DFT results

| Formula | Space group | Functional | Longitudinal speed of sound in a polycrystal [km/s] | Transverse speed of sound in a polycrystal [km/s] | Elastic Debye temperature [K] |
|---|---|---|---|---|---|
| Y4InGa3Al8 | I4/mmm | PBEsol | 5.596 | 3.417 | 420.2 |